DFT results

| formula | space group | theory | result |
|---|---|---|---|
| Pt₃RuLa₂As₄ | P4̄m2 | DFT-r2SCAN | La 5d orbital occupancy per atom 2.2; band center ε_5d − E_F of occupied La states -3.04 eV; La 4f orbital occupancy per atom 0.2; band center ε_4f − E_F of occupied La states -2.03 eV; Ru 4d orbital occupancy per atom 7.3; band center ε_4d − E_F of occupied Ru states -2.21 eV |
| Bi₄ScY₂La | P2/m | r²SCAN+rVV10 | elastic constant C11 102 GPa; elastic constant C12 30.5 GPa; elastic constant C13 43.6 GPa; elastic constant C22 102 GPa; elastic constant C23 43.8 GPa; elastic constant C33 89.0 GPa |
| YCu2Zn4 | I4/mmm | DFT-r2SCAN | L* 78; a* value 4; color parameter b* 1; CIE 1976 a,b chroma 4 |
| Rb4Mg3H10 | Cmce | DFT-r2SCAN | density of states effective mass for electrons 0.90 m0; conduction band effective density of states N_c at 300 K 2.1e+19 cm^-3; splitting between the lowest and second-lowest conduction bands 0.32 eV; hole effective mass m_p* 2.2 m0; valence band DOS mass 3.2 m0; effective density of states in the valence band at 300 K 1.4e+20 cm^-3 |